Q: What does r²SCAN give for a Ga atom (bonded to 4 O; 3.66 Å from the defect) at interstitial H (charge -1; as a hydroxyl; nearest metals Ga at 2.5 Å, Zn at 2.6 Å, Zn at 2.7 Å, Ga at 2.7 Å and Ga at 3.6 Å) in Ga-Zn-O in the amorphous phase (Ga:Zn at. ratio 1:1) (remark: such values missed their lab check; a learned potential made the glass; metals trap two of the electrons; includes a lasting rearrangement of the glass)?
A: The nuclear quadrupole coupling constant C_Q of ⁷¹Ga is 26.4 MHz and the ηQ is 0.54.

Q: What does r²SCAN give for C_Al-Ga_Al in alpha-alumina (charge +2, C1 symmetry, local vibrational mode: the highest of 3) (remark: its lab check passed, but had no case like this; a nearby empty level may soften the modes too much)?
A: The vibrational frequency in the harmonic approximation is 1413 1/cm, the harmonic LVM frequency (defect carbon as ¹³C instead of ¹²C) is 1372 1/cm and the harmonic wavenumber after ¹⁶O → ¹⁸O isotopic substitution of one oxygen atom 1.29 Å from the defect's carbon is 1402 1/cm.

Task: estimate the binary-encounter-Bethe (BEB) theory on Hartree-Fock orbitals with an ωB97M-V threshold result for gaseous MgEt2 (name: diethylmagnesium) (remark: this method missed its lab check).
Answer: peak value of the total electron ionisation cross-section Q_ion 15.0 Å²

Q: What does ωB97M-V/C-PCM//B3LYP-D4 give for the acetic acid-assisted hydrolysis of the Si-N bond of Si(NHSiH₃)₂(OH)-NHSiH₃ (a cluster model of silicon nitride) in aqueous solution (3 further explicit waters, etchant at 1 mol/L, associative path) (remark: this method missed its lab check; the change with temperature is unreliable; ωB97M-V's Si-N barriers are far below those from measured etch rates)?
A: The log10(k_Eyring/s⁻¹) per bond at 80 °C with 1 mol/L etchant is 0.8.

Task: estimate the DD-r²SCAN result for Sn on Hf's site next to Ta on Hf's site in monoclinic HfO2 [P21/c] (net spin 1 μB at charge 0 and 0 μB at charge -1) (remark: one charge is never the lowest (negative U)).
Answer: E(0/1-) - E_VBM 4.61 eV and E_CBM - E(0/1-) 1.97 eV

Q: What does LAK ΔSCF on r²SCAN geometries give for a Ga atom (neighbours O at 1.80, 1.83, 1.83 and 1.86 Å; nearest metal Ga at 3.00 Å) in Ga₂O₃ with an amorphous structure (defect-free, quenched sample 8) (remark: not checked against measurements; a learned potential made the glass)?
A: The Ga 2p core-level binding energy shift relative to the Ga average in the defect-free film is 0.09 eV.

Q: What does r²SCAN + transition-state theory with r²SCAN vibrations give for Al3Hf [I4/mmm] (0.2 at.% excess Hf, D022 structure) (remark: this method missed its lab check on diffusion in compounds; a lower path may exist)?
A: The Ea of Al net-transport diffusivity (not tracer) at 300 °C, ⊥ c is 2.39 eV, the log10 D of Al (D in cm²/s, net transport, not tracer) at 100 °C, perpendicular to the c axis is -33.8, the log10 D of Al (D in cm²/s, net transport, not tracer) at 300 °C, perpendicular to the c axis is -22.5, the log10 D of Al (D in cm²/s, net transport, not tracer) at 400 °C, perpendicular to the c axis is -19.4, the D0 of Al for net transport (not tracer), ⟂ c is 0.03 cm²/s and the activation volume for net-transport (non-tracer) diffusion of Al in the basal plane is 0.33 atomic volumes.

Task: estimate the r²SCAN+rVV10//rev-vdW-DF2 result for the reaction Hf(cyclo[CCHCHCHCH])(Cp)* → Hf(cyclo[CCHCHCHCH])* + (Cp)* on Hf/N-terminated HfN(100) (remark: this method puts whole depositions too far uphill).
Answer: reaction energy with each species adsorbed separately 0.68 eV

Q: What does r²SCAN give for Ga-Zn-O in the amorphous phase (Ga:Zn at. ratio 2:1) (defect-free) (remark: such values missed their lab check; a learned potential made the glass)?
A: The ¹⁷O NMR quadrupolar coupling C_Q (mean absolute value, averaged over 8 melt-quench models) is 4.76 MHz, the ¹⁷O ⟨abs(C_Q)⟩ (min over 8 quenched cells) is 4.62 MHz, the average absolute oxygen-17 quadrupole coupling constant C_Q (largest of 8 quenched samples) is 4.89 MHz, the 1σ quench-to-quench scatter of the mean absolute C_Q of ¹⁷O (8 quenched samples) is 0.09 MHz, the average absolute ⁶⁷Zn quadrupole coupling constant C_Q over 8 quenched models is 23.6 MHz and the lowest average absolute ⁶⁷Zn quadrupole coupling constant C_Q of 8 quenched models is 19.7 MHz.

Q: What does transition-state theory on r²SCAN+rVV10 give for one Xe atom in amorphous SiO₂ structure of typical density obtained via bond-switching moves (at one cell's bottleneck, in a ring of 7 Si and 7 O atoms, centred 2.25 Å from the nearest atom of the undisturbed glass, closest contact Xe to O 2.77 Å) (remark: not checked against measurements; the glass is a bond-switching model; uncertain by an order of magnitude or more; a real film may be far more permeable)?
A: The log10 P at 25 °C for that cell (dilute-gas permeability P in mol/(m·s·Pa)) is -57.4, the log10 P at 200 °C for that cell (dilute-gas permeability P in mol/(m·s·Pa)) is -41.6, the log10 P at 400 °C for that cell (dilute-gas permeability P in mol/(m·s·Pa)) is -33.6 and the log10 P at 900 °C for that cell (dilute-gas permeability P in mol/(m·s·Pa)) is -25.5.

Q: What does HSE give for Pt_Si-Sn_Si in Si (silicon) (charge +1, spin 1/2, about Cs symmetry, nucleus: Si with 4 Si at 2.34 to 2.36 Å, 6.14 Å from the atom with the most spin, mean of 2 alike) (remark: the isotropic part lacks core polarization)?
A: The smallest-magnitude principal value of the ²⁹Si hyperfine tensor is -14.2 MHz, the middle principal silicon-29 HFC value by magnitude is -15.1 MHz and the ²⁹Si HF tensor principal value Aii (largest in magnitude) is -30.4 MHz.

Q: What does r²SCAN+rVV10 give for ferroelectric orthorhombic (Pca2_1) Hf₀.₅Zr₀.₅O₂(111) sandwiched between short-circuited Rh(111) electrodes (6 cation planes thick, ordered alloy, fcc Rh strained to fit the film, abrupt single-domain model, polarization counted from cubic fluorite, with 1 O added for each outermost cation at its top interface, polarized away from the top interface) (remark: not checked against measurements)?
A: The polarization along the film normal for the mid-film structure at zero electric field, with respect to cubic fluorite is 22.5 μC/cm², the D at the film center is 20.4 μC/cm², the relative change in out-of-plane lattice spacing from bulk to film center at the same in-plane lattice is 0.2 % and the mean out-of-plane polar cation–anion displacement δz in the bulk crystal is 0.17 Å.

Q: What does rev-vdW-DF2 give for an ordered monolayer of the alcohol C4H10O (R-OH → RO* + H*, R = butyl, H* on a surface anion) on bare tetragonal SrTiO3(001), SrO-ended (4.95 molecules per nm², 3 per cell) (remark: not checked against measurements)?
A: The per-molecule reaction energy ΔEr (from the uncoated surface and gaseous reactant, ΔEr < 0 favorable) is -1.45 eV and the reaction energy per unit area relative to the uncoated surface and gas-phase molecules (negative = favorable) is -7.2 eV/nm².

Task: estimate the r²SCAN result for Ni_Hf in Hf (hafnium) [P6₃/mmc, hexagonal].
Answer: local magnetic moment on Ni 0 μ_B, relaxation volume -10.4 Å3 and shortest Ni-Hf interatomic distance 2.67 Å

Task: estimate the rev-vdW-DF2 result for Zn-for-Hf substitution in a freestanding 1T-phase HfS₂ monolayer (remark: such values missed their lab check).
Answer: E(2+/0) - E_VBM -0.18 eV, E_CBM - E(2+/0) 1.40 eV, position of the +2/0 defect transition level relative to E_vac -6.70 eV, E(0/2-) - E_VBM 0.60 eV, E_CBM - E(0/2-) 0.63 eV and position of the 0/-2 defect transition level relative to E_vac -5.92 eV

Q: What does RPBE on r²SCAN geometries give for a recoiling S atom in MoS2 (2H polytype, bonded to 3 Mo, 150-atom cell at 0 K, at r2SCAN+rVV10's lattice, kicked along [0.7 0.3 -1 0.48], 31° from pointing at a bonded neighbour, on a line that passes 0.8 Å from the S atom 4.4 Å ahead, one trajectory after a recoil of 51.4 eV) (remark: not checked against measurements)?
A: The trajectory's peak potential energy above that of the defect-free crystal is 36.75 eV.

Task: estimate the LAK on r²SCAN geometries result for MgZnO₂ (Pmc2₁) containing 6.6×10²⁰ cm⁻³ Sb dopants on Zn sites (Sb occupancy of 3.12% of the Zn sites) (ordered alloy, periodic array of neutral dopants, at the undoped r2SCAN lattice, site symmetry m, no spin-orbit coupling) (remark: the same calculation in HSE06 missed its lab check; another form is close in energy, and other methods may prefer it).
Answer: rigid-band electron optical mass along [100] of the dopant-free host at the same carrier concentration 0.432 mₑ, optical effective mass along b of the undoped host in the rigid-band approximation at the same electron concentration 0.449 mₑ and rigid-band optical mass m*_opt along c of the undoped crystal at matched electron density 0.442 mₑ

Task: estimate the rev-vdW-DF2 result for RhCl₃ adsorbed on the Rh(111) surface precovered with 11.9 × 10^14 H atoms/cm² (1.01 nm² cell).
Answer: shortest bond from adsorbate Rh to surface Rh 2.56 Å, shortest Cl–Rh bond length between adsorbate and surface 2.44 Å and longest intra-adsorbate Rh-Cl bond length 2.38 Å

Task: estimate the GGA-PBEsol result for the band of the Si-N stretch of NH2 bonded to Si (mixed with the motion of the slab's own bonds; the lower in wavenumber of 2 such; one mode per cell) at the reacting site after the step Ru(chd)(CO)3 → Ru(chd)(CO)2* + CO (chd = 1,3-cyclohexadiene) on β-Si₃N₄(0001) with surface densities of 6.0 nm⁻² for NH₂ and 6.0 nm⁻² for NH (1.5 nm² cell) (remark: such values missed their lab check in r2SCAN+rVV10; the product may have lower forms).
Answer: vibrational frequency in the harmonic approximation 785 1/cm

Q: What does r²SCAN+rVV10 give for Gd in place of Hf at the 180° domain wall on (110) in polar orthorhombic (Pca21) Hf0.5Zr0.5O2 (with the tetragonal pattern reversed and the polar layers in register, cations ordered in planes that alternate along c, charge -1, defect at (0, 0, 0) of the non-polar parent's cell, one defect per 74 Å² of wall)?
A: The d_min(Gd) at the lowest-energy domain-wall site is 2.19 Å, the Bader atomic charge of Gd in the minimum-energy configuration at the domain wall is 2.20 e, the distance from Gd to its nearest bonded neighbour in the preferred domain is 2.18 Å and the Bader charge on Gd in the energetically favoured domain is 2.20 e.

Q: What does HSE give for Co_Ga in GaAs (gallium arsenide) (charge -1, spin 3/2, about Td symmetry, nucleus: Ga with 4 As at 2.45 to 2.46 Å, 8.01 Å from the atom with the most spin, mean of 12 alike)?
A: The site spin magnetisation (Voronoi-cell integration) is 0.002 electrons and the local p-channel spin population (PAW-sphere projection) is 0.001 electrons.

Task: estimate the rev-vdW-DF2//r²SCAN+rVV10 result for the reaction O-H* + SnMe(NMe2)3 → O-Sn(NMe2)3* + CH4 (first ligand exchange) on hydroxylated rutile SnO₂(110) with terminal OH at 4.7 nm⁻² and bridging OH at 4.7 nm⁻² (1.29 nm² cell) (remark: r2SCAN+rVV10 missed its lab check on barriers; a barrierless path may exist; a lower path may exist; other bonds change too; sensitive to the slab's thickness).
Answer: reverse activation barrier measured from the adsorbed final state 2.38 eV

Q: What does binary-encounter-Bethe (BEB) theory on G0W0 levels//ωB97X-D3(BJ) give for gaseous AlCp (name: (cyclopentadienyl)aluminium) (remark: not checked against measurements)?
A: The total electron-impact ionization cross section at 10 eV is 0.966 Å², the total electron-impact ionization cross section at 12 eV is 2.34 Å², the total electron-impact ionization cross section at 15 eV is 4.32 Å², the total electron-impact ionization cross section at 20 eV is 7.71 Å², the total electron-impact ionization cross section at 30 eV is 12.2 Å² and the total electron-impact ionization cross section at 50 eV is 15.3 Å².

Q: What does r²SCAN give for an O atom (bonded to 2 Ga and 1 Zn; 3.43 Å from the defect) at an O vacancy (charge +2; the missing O was bonded to 2 Ga and 1 Zn; nearest metals Zn at 2.6 Å, Ga at 2.9 Å, Ga at 3.0 Å, Zn at 3.1 Å and Zn at 3.2 Å) in a-In–Ga–Zn–O with cation ratio In:Ga:Zn = 1:1:2 (remark: not checked against measurements; a learned potential made the glass; includes a lasting rearrangement of the glass; without the cell's charged background, about 0.2 eV higher per unit of positive charge; with the core hole its sign may differ)?
A: The O 1s binding energy shift in the initial-state approximation, relative to the O mean in the pristine film is 0.67 eV and the initial-state ΔBE(O 1s) vs. the same atom without the defect is 0.11 eV.